CsKHgO2 in I4mm
functional: DFT (r2SCAN)
electron mass m* in the basal (ab) plane: 1.2 m_0
effective mass of electrons along the crystallographic c axis: 1.1 m_0